[RPBE + Boltzmann transport with electron-phonon scattering] TaPd (space group P4/nmm) (remark: the same calculation in r2SCAN missed its lab check on Hall coefficients for a constant mean free path; so anisotropic that a polycrystal's value can lie far from the mean): ordinary Hall coefficient for B ∥ a and ω_cτ ≪ 1 at 295 K (R_H < 0 for electrons) = 2.78 ×10⁻¹⁰ m³/C, ordinary weak-field Hall coefficient at 295 K with the field along the c axis (negative for electron-like carriers) = 0.077 ×10⁻¹⁰ m³/C, directional mean of the ordinary Hall coefficient for ω_cτ ≪ 1 at 295 K (R_H < 0 for electrons) = 1.88 ×10⁻¹⁰ m³/C, phonon-limited Hall mobility at 295 K from direction-averaged transport coefficients = 12 cm2/V·s
[PBEsol + Boltzmann transport with a constant relaxation time] LiPt2 (space group Fd-3m), relaxed using the r2SCAN functional (remark: the same calculation in r2SCAN missed its lab check on Hall coefficients for a constant mean free path): ordinary Hall coefficient for ω_cτ ≪ 1 at 295 K (R_H < 0 for electrons) = 1.99 ×10⁻¹⁰ m³/C
[PBEsol + Boltzmann transport with a constant relaxation time] Cu2HfIn (space group Fm-3m), relaxed using the r2SCAN functional (remark: the same calculation in r2SCAN missed its lab check on Hall coefficients for a constant mean free path): ordinary Hall coefficient for ω_cτ ≪ 1 at 295 K (R_H < 0 for electrons) = -2.44 ×10⁻¹⁰ m³/C
[HSE06 + Boltzmann transport with a constant relaxation time] CaPtGe (space group Pnma), r2SCAN structure, axes b < a < c (remark: the same calculation in r2SCAN missed its lab check on Hall coefficients for a constant mean free path; a component's sign depends on the scattering that is assumed): ordinary Hall coefficient for B ∥ a and ω_cτ ≪ 1 at 295 K (R_H < 0 for electrons) = 4.94 ×10⁻¹⁰ m³/C, weak-field ordinary Hall coefficient at 295 K with the magnetic field along the b axis = -1.06 ×10⁻¹⁰ m³/C, ordinary weak-field Hall coefficient at 295 K with the field along the c axis (negative for electron-like carriers) = -0.111 ×10⁻¹⁰ m³/C, directional mean of the ordinary Hall coefficient for ω_cτ ≪ 1 at 295 K (R_H < 0 for electrons) = 1.26 ×10⁻¹⁰ m³/C
[HSE06 + Boltzmann transport with a constant relaxation time] hexagonal WC (space group P-6m2), r2SCAN structure (remark: the same calculation in r2SCAN missed its lab check on Hall coefficients for a constant mean free path): ordinary Hall coefficient for B ∥ a and ω_cτ ≪ 1 at 295 K (R_H < 0 for electrons) = 21.4 ×10⁻¹⁰ m³/C, ordinary weak-field Hall coefficient at 295 K with the field along the c axis (negative for electron-like carriers) = 24.2 ×10⁻¹⁰ m³/C, directional mean of the ordinary Hall coefficient for ω_cτ ≪ 1 at 295 K (R_H < 0 for electrons) = 22.3 ×10⁻¹⁰ m³/C
[PBEsol + Boltzmann transport with a constant relaxation time] LuPtAs (space group P63/mmc), r2SCAN structure (remark: the same calculation in r2SCAN missed its lab check on Hall coefficients for a constant mean free path; so anisotropic that a polycrystal's value can lie far from the mean): ordinary Hall coefficient for B ∥ a and ω_cτ ≪ 1 at 295 K (R_H < 0 for electrons) = -4.47 ×10⁻¹⁰ m³/C, ordinary weak-field Hall coefficient at 295 K with the field along the c axis (negative for electron-like carriers) = 20.7 ×10⁻¹⁰ m³/C, directional mean of the ordinary Hall coefficient for ω_cτ ≪ 1 at 295 K (R_H < 0 for electrons) = 3.91 ×10⁻¹⁰ m³/C
[r2SCAN + Boltzmann transport with a constant relaxation time] Mo5As4 (space group I4/m), relaxed using the r2SCAN functional (remark: this method missed its lab check on Hall coefficients for a constant mean free path; a component's sign depends on the scattering that is assumed; so anisotropic that a polycrystal's value can lie far from the mean): ordinary Hall coefficient for B ∥ a and ω_cτ ≪ 1 at 295 K (R_H < 0 for electrons) = -3.80 ×10⁻¹⁰ m³/C, ordinary weak-field Hall coefficient at 295 K with the field along the c axis (negative for electron-like carriers) = -0.835 ×10⁻¹⁰ m³/C, directional mean of the ordinary Hall coefficient for ω_cτ ≪ 1 at 295 K (R_H < 0 for electrons) = -2.81 ×10⁻¹⁰ m³/C
[r2SCAN + Boltzmann transport with a constant relaxation time] rock-salt yttrium phosphide (space group Fm-3m), relaxed using the r2SCAN functional (remark: this method missed its lab check on Hall coefficients for a constant mean free path): ordinary Hall coefficient for ω_cτ ≪ 1 at 295 K (R_H < 0 for electrons) = -26.3 ×10⁻¹⁰ m³/C
[r2SCAN + Boltzmann transport with a constant mean free path] B2 ScRu, relaxed using the r2SCAN functional (remark: this method missed its lab check): ordinary Hall coefficient for ω_cτ ≪ 1 at 295 K (R_H < 0 for electrons) = 0.904 ×10⁻¹⁰ m³/C
[r2SCAN with spin–orbit coupling + Boltzmann transport with a constant mean free path] Bi2Ta3S6 (space group P63/mcm), r2SCAN structure (remark: the same calculation in r2SCAN missed its lab check): ordinary Hall coefficient for B ∥ a and ω_cτ ≪ 1 at 295 K (R_H < 0 for electrons) = 11.4 ×10⁻¹⁰ m³/C, ordinary weak-field Hall coefficient at 295 K with the field along the c axis (negative for electron-like carriers) = 17.3 ×10⁻¹⁰ m³/C, directional mean of the ordinary Hall coefficient for ω_cτ ≪ 1 at 295 K (R_H < 0 for electrons) = 13.3 ×10⁻¹⁰ m³/C
[r2SCAN + Boltzmann transport with a constant relaxation time] Sc2Au2Sn (space group P4/mbm), relaxed using the r2SCAN functional (remark: this method missed its lab check on Hall coefficients for a constant mean free path; so anisotropic that a polycrystal's value can lie far from the mean): ordinary Hall coefficient for B ∥ a and ω_cτ ≪ 1 at 295 K (R_H < 0 for electrons) = -1.25 ×10⁻¹⁰ m³/C, ordinary weak-field Hall coefficient at 295 K with the field along the c axis (negative for electron-like carriers) = 3.50 ×10⁻¹⁰ m³/C, directional mean of the ordinary Hall coefficient for ω_cτ ≪ 1 at 295 K (R_H < 0 for electrons) = 0.331 ×10⁻¹⁰ m³/C
[HSE06 + Boltzmann transport with a constant relaxation time] LaCoAl4 (space group Pmma), relaxed using the r2SCAN functional, b the shortest axis and a the longest (remark: the same calculation in r2SCAN missed its lab check on Hall coefficients for a constant mean free path; a component's sign depends on the scattering that is assumed): ordinary Hall coefficient for B ∥ a and ω_cτ ≪ 1 at 295 K (R_H < 0 for electrons) = 48.3 ×10⁻¹⁰ m³/C, weak-field ordinary Hall coefficient at 295 K with the magnetic field along the b axis = 27.7 ×10⁻¹⁰ m³/C, ordinary weak-field Hall coefficient at 295 K with the field along the c axis (negative for electron-like carriers) = -78.5 ×10⁻¹⁰ m³/C, directional mean of the ordinary Hall coefficient for ω_cτ ≪ 1 at 295 K (R_H < 0 for electrons) = -0.813 ×10⁻¹⁰ m³/C
[LAK + Boltzmann transport with a constant mean free path] Chevrel-phase YMo6S8 (space group R-3), relaxed using the r2SCAN functional (remark: the same calculation in r2SCAN missed its lab check; so anisotropic that a polycrystal's value can lie far from the mean): ordinary Hall coefficient for B ∥ a and ω_cτ ≪ 1 at 295 K (R_H < 0 for electrons) = 11.6 ×10⁻¹⁰ m³/C, ordinary weak-field Hall coefficient at 295 K with the field along the c axis (negative for electron-like carriers) = 27.2 ×10⁻¹⁰ m³/C, directional mean of the ordinary Hall coefficient for ω_cτ ≪ 1 at 295 K (R_H < 0 for electrons) = 16.8 ×10⁻¹⁰ m³/C
[PBEsol + Boltzmann transport with a constant mean free path] NbNiGe (space group Pnma), DFT-r2SCAN optimised structure, b_0 < a_0 < c_0 (remark: the same calculation in r2SCAN missed its lab check; so anisotropic that a polycrystal's value can lie far from the mean): ordinary Hall coefficient for B ∥ a and ω_cτ ≪ 1 at 295 K (R_H < 0 for electrons) = 1.10 ×10⁻¹⁰ m³/C, weak-field ordinary Hall coefficient at 295 K with the magnetic field along the b axis = 1.25 ×10⁻¹⁰ m³/C, ordinary weak-field Hall coefficient at 295 K with the field along the c axis (negative for electron-like carriers) = -2.11 ×10⁻¹⁰ m³/C, directional mean of the ordinary Hall coefficient for ω_cτ ≪ 1 at 295 K (R_H < 0 for electrons) = 0.081 ×10⁻¹⁰ m³/C
[LAK + Boltzmann transport with a constant relaxation time] TaNi2Te3 (space group P21/m), r2SCAN structure, axes b < a < c (remark: the same calculation in r2SCAN missed its lab check on Hall coefficients for a constant mean free path; without dispersion, so weakly bound layers or chains may lie too far apart; the mean Hall coefficient's sign depends on the scattering that is assumed; so anisotropic that a polycrystal's value can lie far from the mean; numerically unsure, as it hardly conducts in one direction): directional mean of the ordinary Hall coefficient for ω_cτ ≪ 1 at 295 K (R_H < 0 for electrons) = -1.17 ×10⁻¹⁰ m³/C
[LAK + Boltzmann transport with a constant relaxation time] LaCuGe2 (space group Cmcm), relaxed using the r2SCAN functional, c the shortest axis and b the longest (remark: the same calculation in r2SCAN missed its lab check on Hall coefficients for a constant mean free path; the mean Hall coefficient's sign depends on the scattering that is assumed; so anisotropic that a polycrystal's value can lie far from the mean): ordinary Hall coefficient for B ∥ a and ω_cτ ≪ 1 at 295 K (R_H < 0 for electrons) = 2.61 ×10⁻¹⁰ m³/C, weak-field ordinary Hall coefficient at 295 K with the magnetic field along the b axis = 2.00 ×10⁻¹⁰ m³/C, ordinary weak-field Hall coefficient at 295 K with the field along the c axis (negative for electron-like carriers) = -0.216 ×10⁻¹⁰ m³/C, directional mean of the ordinary Hall coefficient for ω_cτ ≪ 1 at 295 K (R_H < 0 for electrons) = 1.47 ×10⁻¹⁰ m³/C
[LAK + Boltzmann transport with a constant mean free path] LiCa2Ge3 (space group Pnnm), relaxed using the r2SCAN functional, c the shortest axis and b the longest (remark: the same calculation in r2SCAN missed its lab check; so anisotropic that a polycrystal's value can lie far from the mean; numerically unsure, as it hardly conducts in one direction): ordinary Hall coefficient for B ∥ a and ω_cτ ≪ 1 at 295 K (R_H < 0 for electrons) = 0.793 ×10⁻¹⁰ m³/C, weak-field ordinary Hall coefficient at 295 K with the magnetic field along the b axis = 13.8 ×10⁻¹⁰ m³/C, ordinary weak-field Hall coefficient at 295 K with the field along the c axis (negative for electron-like carriers) = 14.9 ×10⁻¹⁰ m³/C, directional mean of the ordinary Hall coefficient for ω_cτ ≪ 1 at 295 K (R_H < 0 for electrons) = 9.83 ×10⁻¹⁰ m³/C
[r2SCAN with spin–orbit coupling + Boltzmann transport with a constant relaxation time] Al6Re (space group Cmcm), DFT-r2SCAN optimised structure, b_0 < a_0 < c_0 (remark: the same calculation in r2SCAN missed its lab check on Hall coefficients for a constant mean free path; the mean Hall coefficient's sign depends on the scattering that is assumed; so anisotropic that a polycrystal's value can lie far from the mean): ordinary Hall coefficient for B ∥ a and ω_cτ ≪ 1 at 295 K (R_H < 0 for electrons) = 0.499 ×10⁻¹⁰ m³/C, weak-field ordinary Hall coefficient at 295 K with the magnetic field along the b axis = 0.838 ×10⁻¹⁰ m³/C, ordinary weak-field Hall coefficient at 295 K with the field along the c axis (negative for electron-like carriers) = -0.930 ×10⁻¹⁰ m³/C, directional mean of the ordinary Hall coefficient for ω_cτ ≪ 1 at 295 K (R_H < 0 for electrons) = 0.136 ×10⁻¹⁰ m³/C
[r2SCAN with spin–orbit coupling + Boltzmann transport with a constant relaxation time] NiAs-type RhBi (space group P63/mmc), relaxed using the r2SCAN functional (remark: the same calculation in r2SCAN missed its lab check on Hall coefficients for a constant mean free path; the lattice has imaginary phonons at 295 K in one or more functionals; the mean Hall coefficient's sign depends on the scattering that is assumed): ordinary Hall coefficient for B ∥ a and ω_cτ ≪ 1 at 295 K (R_H < 0 for electrons) = 0.706 ×10⁻¹⁰ m³/C, ordinary weak-field Hall coefficient at 295 K with the field along the c axis (negative for electron-like carriers) = -0.050 ×10⁻¹⁰ m³/C, directional mean of the ordinary Hall coefficient for ω_cτ ≪ 1 at 295 K (R_H < 0 for electrons) = 0.454 ×10⁻¹⁰ m³/C
[r2SCAN + Boltzmann transport with a constant mean free path] Y3Ni6Ga2 (space group Im-3m), relaxed using the r2SCAN functional (remark: this method missed its lab check; the bands' parts of the mean Hall coefficient nearly cancel, so unequal scattering could change even its sign): ordinary Hall coefficient for ω_cτ ≪ 1 at 295 K (R_H < 0 for electrons) = -0.180 ×10⁻¹⁰ m³/C
[PBEsol + Boltzmann transport with a constant relaxation time] LaI (space group P63/mmc), r2SCAN structure (remark: the same calculation in r2SCAN missed its lab check on Hall coefficients for a constant mean free path; the structure isn't fully relaxed; without dispersion, so weakly bound layers or chains may lie too far apart; so anisotropic that a polycrystal's value can lie far from the mean): ordinary Hall coefficient for B ∥ a and ω_cτ ≪ 1 at 295 K (R_H < 0 for electrons) = -10.7 ×10⁻¹⁰ m³/C, ordinary weak-field Hall coefficient at 295 K with the field along the c axis (negative for electron-like carriers) = -15.4 ×10⁻¹⁰ m³/C, directional mean of the ordinary Hall coefficient for ω_cτ ≪ 1 at 295 K (R_H < 0 for electrons) = -12.3 ×10⁻¹⁰ m³/C
[LAK + Boltzmann transport with a constant relaxation time] LuAl (space group Pbcm), relaxed using the r2SCAN functional, c the shortest axis and b the longest (remark: the same calculation in r2SCAN missed its lab check on Hall coefficients for a constant mean free path; the mean Hall coefficient's sign depends on the scattering that is assumed): ordinary Hall coefficient for B ∥ a and ω_cτ ≪ 1 at 295 K (R_H < 0 for electrons) = 3.70 ×10⁻¹⁰ m³/C, weak-field ordinary Hall coefficient at 295 K with the magnetic field along the b axis = -0.469 ×10⁻¹⁰ m³/C, ordinary weak-field Hall coefficient at 295 K with the field along the c axis (negative for electron-like carriers) = 0.881 ×10⁻¹⁰ m³/C, directional mean of the ordinary Hall coefficient for ω_cτ ≪ 1 at 295 K (R_H < 0 for electrons) = 1.37 ×10⁻¹⁰ m³/C
[LAK + Boltzmann transport with a constant mean free path] LaZnGa (space group P63/mmc), r2SCAN structure (remark: the same calculation in r2SCAN missed its lab check; the mean Hall coefficient's sign depends on the scattering that is assumed): ordinary Hall coefficient for B ∥ a and ω_cτ ≪ 1 at 295 K (R_H < 0 for electrons) = 0.282 ×10⁻¹⁰ m³/C, ordinary weak-field Hall coefficient at 295 K with the field along the c axis (negative for electron-like carriers) = -0.725 ×10⁻¹⁰ m³/C, directional mean of the ordinary Hall coefficient for ω_cτ ≪ 1 at 295 K (R_H < 0 for electrons) = -0.054 ×10⁻¹⁰ m³/C
[LAK + Boltzmann transport with a constant relaxation time] NiHg4 (space group Im-3m), relaxed using the r2SCAN functional (remark: the same calculation in r2SCAN missed its lab check on Hall coefficients for a constant mean free path): ordinary Hall coefficient for ω_cτ ≪ 1 at 295 K (R_H < 0 for electrons) = 6.43 ×10⁻¹⁰ m³/C
[HSE06 + Boltzmann transport with a constant relaxation time] SrAg (space group Pnma), relaxed using the r2SCAN functional, b the shortest axis and a the longest (remark: the same calculation in r2SCAN missed its lab check on Hall coefficients for a constant mean free path): ordinary Hall coefficient for B ∥ a and ω_cτ ≪ 1 at 295 K (R_H < 0 for electrons) = 2.91 ×10⁻¹⁰ m³/C, weak-field ordinary Hall coefficient at 295 K with the magnetic field along the b axis = -2.61 ×10⁻¹⁰ m³/C, ordinary weak-field Hall coefficient at 295 K with the field along the c axis (negative for electron-like carriers) = 0.993 ×10⁻¹⁰ m³/C, directional mean of the ordinary Hall coefficient for ω_cτ ≪ 1 at 295 K (R_H < 0 for electrons) = 0.433 ×10⁻¹⁰ m³/C
[PBEsol + Boltzmann transport with a constant relaxation time] ZrSiTe (space group P4/nmm), r2SCAN structure (remark: the same calculation in r2SCAN missed its lab check on Hall coefficients for a constant mean free path; without dispersion, so weakly bound layers or chains may lie too far apart; so anisotropic that a polycrystal's value can lie far from the mean): ordinary Hall coefficient for B ∥ a and ω_cτ ≪ 1 at 295 K (R_H < 0 for electrons) = -7.54 ×10⁻¹⁰ m³/C, ordinary weak-field Hall coefficient at 295 K with the field along the c axis (negative for electron-like carriers) = 1.87 ×10⁻¹⁰ m³/C, directional mean of the ordinary Hall coefficient for ω_cτ ≪ 1 at 295 K (R_H < 0 for electrons) = -4.40 ×10⁻¹⁰ m³/C
[r2SCAN + Boltzmann transport with a constant relaxation time] RbAu3Ga2 (space group Pnma), relaxed using the r2SCAN functional, b the shortest axis and a the longest (remark: this method missed its lab check on Hall coefficients for a constant mean free path; so anisotropic that a polycrystal's value can lie far from the mean): ordinary Hall coefficient for B ∥ a and ω_cτ ≪ 1 at 295 K (R_H < 0 for electrons) = -5.72 ×10⁻¹⁰ m³/C, weak-field ordinary Hall coefficient at 295 K with the magnetic field along the b axis = 21.4 ×10⁻¹⁰ m³/C, ordinary weak-field Hall coefficient at 295 K with the field along the c axis (negative for electron-like carriers) = 5.18 ×10⁻¹⁰ m³/C, directional mean of the ordinary Hall coefficient for ω_cτ ≪ 1 at 295 K (R_H < 0 for electrons) = 6.94 ×10⁻¹⁰ m³/C
[r2SCAN + Boltzmann transport with a constant mean free path] Mo5SiB2 (molybdenum borosilicide) (space group I4/mcm), relaxed using the r2SCAN functional (remark: this method missed its lab check; the bands' parts of the mean Hall coefficient nearly cancel, so unequal scattering could change even its sign): ordinary Hall coefficient for B ∥ a and ω_cτ ≪ 1 at 295 K (R_H < 0 for electrons) = -0.385 ×10⁻¹⁰ m³/C, ordinary weak-field Hall coefficient at 295 K with the field along the c axis (negative for electron-like carriers) = -0.653 ×10⁻¹⁰ m³/C, directional mean of the ordinary Hall coefficient for ω_cτ ≪ 1 at 295 K (R_H < 0 for electrons) = -0.474 ×10⁻¹⁰ m³/C
[r2SCAN + Boltzmann transport with a constant relaxation time] CaMgPd (space group Pnma), r2SCAN structure, axes b < a < c (remark: this method missed its lab check on Hall coefficients for a constant mean free path): ordinary Hall coefficient for B ∥ a and ω_cτ ≪ 1 at 295 K (R_H < 0 for electrons) = -1.94 ×10⁻¹⁰ m³/C, weak-field ordinary Hall coefficient at 295 K with the magnetic field along the b axis = 0.381 ×10⁻¹⁰ m³/C, ordinary weak-field Hall coefficient at 295 K with the field along the c axis (negative for electron-like carriers) = -0.860 ×10⁻¹⁰ m³/C, directional mean of the ordinary Hall coefficient for ω_cτ ≪ 1 at 295 K (R_H < 0 for electrons) = -0.806 ×10⁻¹⁰ m³/C
[LAK + Boltzmann transport with a constant mean free path] YZn5 (space group P6/mmm), relaxed using the r2SCAN functional (remark: the same calculation in r2SCAN missed its lab check): ordinary Hall coefficient for B ∥ a and ω_cτ ≪ 1 at 295 K (R_H < 0 for electrons) = 2.01 ×10⁻¹⁰ m³/C, ordinary weak-field Hall coefficient at 295 K with the field along the c axis (negative for electron-like carriers) = 2.04 ×10⁻¹⁰ m³/C, directional mean of the ordinary Hall coefficient for ω_cτ ≪ 1 at 295 K (R_H < 0 for electrons) = 2.02 ×10⁻¹⁰ m³/C
[PBEsol + Boltzmann transport with a constant mean free path] C15 LaOs2 (space group Fd-3m), relaxed using the r2SCAN functional (remark: the same calculation in r2SCAN missed its lab check): ordinary Hall coefficient for ω_cτ ≪ 1 at 295 K (R_H < 0 for electrons) = 2.64 ×10⁻¹⁰ m³/C
[r2SCAN with spin–orbit coupling + Boltzmann transport with a constant relaxation time] Pt5Ga3 (space group Cmmm), relaxed using the r2SCAN functional, c the shortest axis and b the longest (remark: the same calculation in r2SCAN missed its lab check on Hall coefficients for a constant mean free path; the lattice has imaginary phonons at 295 K in one or more functionals; so anisotropic that a polycrystal's value can lie far from the mean): ordinary Hall coefficient for B ∥ a and ω_cτ ≪ 1 at 295 K (R_H < 0 for electrons) = -1.13 ×10⁻¹⁰ m³/C, weak-field ordinary Hall coefficient at 295 K with the magnetic field along the b axis = -1.96 ×10⁻¹⁰ m³/C, ordinary weak-field Hall coefficient at 295 K with the field along the c axis (negative for electron-like carriers) = -0.223 ×10⁻¹⁰ m³/C, directional mean of the ordinary Hall coefficient for ω_cτ ≪ 1 at 295 K (R_H < 0 for electrons) = -1.10 ×10⁻¹⁰ m³/C